Simulation summary

With r2SCAN+rVV10, we obtain for AlMe2(OiPr) adsorbed on a free monolayer of MoS2 (coverage 0.72 per nm², intact) a deformation energy of the surface of 0.01 eV, a deformation energy of the adsorbate of 0.13 eV, an interaction energy of the deformed adsorbate and surface of -0.82 eV and a nonlocal dispersion term of the adsorption energy of -0.48 eV.
Calculations on Si2Cl6 adsorbate on a bare germanium (100) substrate, p(2×2) buckled-dimer surface (molecularly adsorbed at 0.78 per nm²) with r2SCAN+rVV10 (remark: at best metastable, as a reacted form is lower in r2SCAN+rVV10) yield a deformation energy of the surface of 0.43 eV, a deformation energy of the adsorbate of 2.47 eV, an interaction energy of the deformed adsorbate and surface of -3.59 eV and a nonlocal dispersion term of the adsorption energy of -0.57 eV.
Calculations on atomic H adsorbed on hydroxylated monoclinic ZrO2(-111), with 4.5 bridging OH per nm² (surface coverage 0.75 /nm²) with r2SCAN+rVV10 (remark: a bond of the surface opens) yield a deformation energy of the surface of 1.39 eV, an interaction energy of the deformed adsorbate and surface of -2.37 eV, a nonlocal dispersion term of the adsorption energy of -0.01 eV, a zero-point energy change on adsorption of 0.31 eV and a highest harmonic wavenumber of the adsorbate of 3527 cm-1.
Calculations on pyridine adsorbed on aminated monoclinic HfO2(001), with 3.8 bridging NH2 and 3.8 bridging OH per nm² (coverage 0.95 per nm², intact) with r2SCAN+rVV10 (remark: the surface is metastable, as it has a lower form) yield a deformation energy of the surface of 0.24 eV, a deformation energy of the adsorbate of 0.02 eV, an interaction energy of the deformed adsorbate and surface of -1.16 eV and a nonlocal dispersion term of the adsorption energy of -0.34 eV.
Calculations on SiH4/hydroxylated β-Ga2O3(010) with terminal and bridging OH coverages of 5.8 and 5.8 nm⁻² respectively (molecularly adsorbed at 0.73 per nm²) with r2SCAN+rVV10 yield a deformation energy of the surface of 0.02 eV, a deformation energy of the adsorbate of 0.00 eV, an interaction energy of the deformed adsorbate and surface of -0.37 eV, a nonlocal dispersion term of the adsorption energy of -0.19 eV, a zero-point energy change on adsorption of 0.05 eV and a highest harmonic wavenumber of the adsorbate of 2268 cm-1.
With r2SCAN+rVV10, we obtain for CoCp2 adsorbed on Ru(0001), with a quarter layer of O in hcp hollows (2×2) (molecularly adsorbed at 0.99 per nm²) a deformation energy of the surface of 0.10 eV, a deformation energy of the adsorbate of 0.65 eV, an interaction energy of the deformed adsorbate and surface of -2.39 eV and a nonlocal dispersion term of the adsorption energy of -0.75 eV.
Calculations on O3 adsorbed on α-cristobalite SiO2(101) with 4.9 F per nm² (molecularly adsorbed at 0.61 per nm²) with r2SCAN+rVV10 yield a deformation energy of the surface of 0.01 eV, a deformation energy of the adsorbate of 0.00 eV, an interaction energy of the deformed adsorbate and surface of -0.30 eV, a nonlocal dispersion term of the adsorption energy of -0.14 eV, a zero-point energy change on adsorption of 0.03 eV and a highest harmonic wavenumber of the adsorbate of 1242 cm-1.
Calculations on Ti(NEt2)4 adsorbed on bare C54-TiSi2(001) (molecularly adsorbed at 0.64 per nm²) with r2SCAN+rVV10 (remark: the thin slab distorts; the surface is metastable, as it has a lower form) yield a deformation energy of the surface of 0.07 eV, a deformation energy of the adsorbate of 0.18 eV, an interaction energy of the deformed adsorbate and surface of -2.11 eV and a nonlocal dispersion term of the adsorption energy of -1.13 eV.
Calculations on H2 adsorbed on Si(111), with one H on each top Si atom (coverage 0.87 per nm², intact) with r2SCAN+rVV10 yield a deformation energy of the surface of 0.00 eV, a deformation energy of the adsorbate of 0.00 eV, an interaction energy of the deformed adsorbate and surface of -0.02 eV, a nonlocal dispersion term of the adsorption energy of -0.02 eV, a zero-point energy change on adsorption of 0.02 eV and a highest harmonic wavenumber of the adsorbate of 4417 cm-1.
With r2SCAN+rVV10, we obtain for SiH3(NiPr2) adsorbed on the clean NiSi(010) surface, indexed in the Pnma setting with b shortest (molecularly adsorbed at 0.89 per nm²) (remark: the thin slab distorts; the surface is metastable, as it has a lower form) a deformation energy of the surface of 0.41 eV, a deformation energy of the adsorbate of 1.99 eV, an interaction energy of the deformed adsorbate and surface of -4.18 eV and a nonlocal dispersion term of the adsorption energy of -0.75 eV.
Calculations on HCl adsorbed on an amorphous Si3N4 surface carrying 4.3 NH2 and 4.3 NH groups per nm² (molecularly adsorbed at 0.86 per nm²) with r2SCAN+rVV10 (remark: one small patch, and a learned potential made the glass; the surface is metastable, as it has a lower form; at best metastable, as a reacted form is lower in r2SCAN+rVV10) yield a deformation energy of the surface of 0.01 eV, a deformation energy of the adsorbate of 0.00 eV, an interaction energy of the deformed adsorbate and surface of -0.25 eV, a nonlocal dispersion term of the adsorption energy of -0.11 eV, a zero-point energy change on adsorption of 0.04 eV and a highest harmonic wavenumber of the adsorbate of 2920 cm-1.
With r2SCAN+rVV10, we obtain for ZrCp(NMe2)3 adsorbed on bare Cu(111) (molecularly adsorbed at 0.67 per nm²) a deformation energy of the surface of 0.64 eV, a deformation energy of the adsorbate of 1.00 eV, an interaction energy of the deformed adsorbate and surface of -3.37 eV and a nonlocal dispersion term of the adsorption energy of -1.21 eV.
With r2SCAN+rVV10, we obtain for AlEt3 adsorbed on 4H-SiC(0001), with one H on each top Si atom (molecularly adsorbed at 1.02 per nm²) a deformation energy of the surface of 0.00 eV, a deformation energy of the adsorbate of 0.02 eV, an interaction energy of the deformed adsorbate and surface of -0.56 eV and a nonlocal dispersion term of the adsorption energy of -0.43 eV.
Calculations on CF on the bare RuAl(110) surface (molecularly adsorbed at 1.00 per nm²) with r2SCAN+rVV10 (remark: at best metastable, as a reacted form is lower in r2SCAN+rVV10) yield a deformation energy of the surface of 0.15 eV, a deformation energy of the adsorbate of 0.05 eV, an interaction energy of the deformed adsorbate and surface of -5.59 eV, a nonlocal dispersion term of the adsorption energy of -0.16 eV, a zero-point energy change on adsorption of 0.08 eV and a highest harmonic wavenumber of the adsorbate of 1135 cm-1.
Calculations on SiMe2(NMe2)2 adsorbed on bare Co(0001) (molecularly adsorbed at 1.19 per nm²) with r2SCAN+rVV10 yield a deformation energy of the surface of 0.34 eV, a deformation energy of the adsorbate of 0.64 eV, an interaction energy of the deformed adsorbate and surface of -2.37 eV and a nonlocal dispersion term of the adsorption energy of -0.92 eV.
Calculations on InMe3 adsorbed on hydroxylated rutile SnO2(110), with 4.7 terminal OH and 4.7 bridging OH per nm² (coverage 0.78 per nm², intact) with r2SCAN+rVV10 (remark: at best metastable, as a reacted form is lower in r2SCAN+rVV10) yield a deformation energy of the surface of 0.15 eV, a deformation energy of the adsorbate of 0.08 eV, an interaction energy of the deformed adsorbate and surface of -1.12 eV and a nonlocal dispersion term of the adsorption energy of -0.35 eV.
With r2SCAN+rVV10, we obtain for SiMe4 adsorbed on bare Rh(111) (molecularly adsorbed at 1.01 per nm²) a deformation energy of the surface of 0.02 eV, a deformation energy of the adsorbate of 0.09 eV, an interaction energy of the deformed adsorbate and surface of -0.76 eV and a nonlocal dispersion term of the adsorption energy of -0.46 eV.
Calculations on Ti(OiPr)4 adsorbed on TiN(111), with a full layer of O in the places of the next N (coverage 0.68 per nm², intact) with r2SCAN+rVV10 (remark: an idealized termination; a bond of the surface opens) yield a deformation energy of the surface of 1.76 eV, a deformation energy of the adsorbate of 0.63 eV, an interaction energy of the deformed adsorbate and surface of -4.46 eV and a nonlocal dispersion term of the adsorption energy of -0.84 eV.
Calculations on AlMe2Cl adsorbed on zinc-blende ZnS(110), with one H2S for each top Zn, a third of them split into SH and H (molecularly adsorbed at 0.82 per nm²) with r2SCAN+rVV10 yield a deformation energy of the surface of 0.23 eV, a deformation energy of the adsorbate of 0.38 eV, an interaction energy of the deformed adsorbate and surface of -1.92 eV and a nonlocal dispersion term of the adsorption energy of -0.30 eV.
Calculations on atomic Cl adsorbed on fluorinated rutile TiO2(110), with 5.2 terminal F and 5.2 bridging F per nm² (surface coverage 0.87 /nm²) with r2SCAN+rVV10 (remark: a self-trapped state could be lower; the gap nearly closes, so it's sensitive to the cell and method; the surface is metastable, as it has a lower form; a bond of the surface opens) yield a deformation energy of the surface of 2.50 eV, an interaction energy of the deformed adsorbate and surface of -2.92 eV, a nonlocal dispersion term of the adsorption energy of 0.02 eV, a zero-point energy change on adsorption of 0.03 eV and a highest harmonic wavenumber of the adsorbate of 489 cm-1.
Calculations on RuCp2 adsorbed on fluorinated wurtzite ZnO(10-10), with 11.9 F per nm² (molecularly adsorbed at 0.75 per nm²) with r2SCAN+rVV10 (remark: the surface is metastable, as it has a lower form; a bond of the surface opens) yield a deformation energy of the surface of 1.39 eV, a deformation energy of the adsorbate of 0.30 eV, an interaction energy of the deformed adsorbate and surface of -3.01 eV and a nonlocal dispersion term of the adsorption energy of -0.47 eV.
With r2SCAN+rVV10, we obtain for EtSH adsorbed on bare Si0.5Ge0.5(100), with buckled dimers (p(2×2)) (molecularly adsorbed at 0.82 per nm²) (remark: one random arrangement of the alloy) a deformation energy of the surface of 0.19 eV, a deformation energy of the adsorbate of 0.03 eV, an interaction energy of the deformed adsorbate and surface of -1.63 eV and a nonlocal dispersion term of the adsorption energy of -0.28 eV.
With r2SCAN+rVV10, we obtain for TiCl4 on fluorinated cubic bixbyite Y2O3(111) with F_br at 3.1 nm⁻² (molecularly adsorbed at 0.52 per nm²) (remark: partly dissociated, with a bond stretched by over 18%; a bond of the surface opens) a deformation energy of the surface of 5.15 eV, a deformation energy of the adsorbate of 3.78 eV, an interaction energy of the deformed adsorbate and surface of -11.77 eV, a nonlocal dispersion term of the adsorption energy of -0.54 eV, a zero-point energy change on adsorption of 0.03 eV and a highest harmonic wavenumber of the adsorbate of 716 cm-1.
With r2SCAN+rVV10, we obtain for CF2 on non-crystalline Al2O3 with 7.2 F per nm² (molecularly adsorbed at 0.90 per nm²) (remark: one small patch, and a learned potential made the glass; the surface is metastable, as it has a lower form; at best metastable, as a reacted form is lower in r2SCAN+rVV10) a deformation energy of the surface of 0.24 eV, a deformation energy of the adsorbate of 0.06 eV, an interaction energy of the deformed adsorbate and surface of -1.43 eV, a nonlocal dispersion term of the adsorption energy of -0.13 eV, a zero-point energy change on adsorption of 0.08 eV and a highest harmonic wavenumber of the adsorbate of 1348 cm-1.